DFT results

Q: What does r2SCAN+rVV10 give for tetragonal As<sub>2</sub>CdSn<sub>2</sub> (I4<sub>1</sub>/amd, no. 141)?
A: The bandwidth of hyperbolic dispersion is 0.00 eV, the C*<sub>ab</sub> is 6, the color coordinate L* is 65, the a* value is 2, the colour coordinate b* is -6 and the smallest principal value of ħω_p is 1.35 eV.

Q: What does r2SCAN+rVV10 give for a tetragonal W<sub>7</sub>Zr(201) slab (P4/mmm, no. 123)?
A: The surface formation energy is 3.83 J/m².